{"compound": "orthorhombic CoCu2Al2", "space_group": "Imm2", "method": "MACE-MPA-0 (machine-learned potential)", "remark": "without LO-TO splitting", "ω_max(Γ) [cm-1]": 321}